Computed values

## monoclinic ZrNbO4 [C2/m], neutral zirconium-on-niobium antisite defect, relative to the pure elements, supercell of 36 atoms
r2SCAN+D3(BJ)-ATM+SOC results
remark: doubtful: it includes the strain energy of another functional's geometry
energy of formation: -2.53 eV